Calculations on a RuAl(110) coating on WC-ended W2C(110) (ζ-Fe2N structure) with r²SCAN+rVV10 yield a separation work of 4.45 J/m^2, a min(W_sep, 2γ_metal) of 4.45 J/m^2, a contact angle (CA) of 50 degrees and an interlayer distance at the interface of 1.46 Å.

Calculations on rhombohedral KErS2(10-14) on top of apatite Ca5P3O12F(10-11) with r²SCAN+rVV10 yield an ideal work of separation (W_sep) of 0.83 J/m^2, a d_min (film–substrate) of 2.19 Å and an interface dipole of 0.82 eV.